First-principles data

crystal; space group; method; result
LiSb₂F₇; Pnma; r²SCAN+rVV10; "rms vibrational amplitude of F in the a direction at 298 K 0.162 Å; u_rms(F) along b at 298 K 0.132 Å; r.m.s. amplitude of thermal vibration of F along the c-axis at T = 298 K 0.158 Å"
MgFeRhO4; P4122; r²SCAN+U; "r.m.s. amplitude of thermal vibration of O along the c-axis at T = 298 K 0.070 Å; O RMS displacement ⊥ c at 298 K 0.070 Å"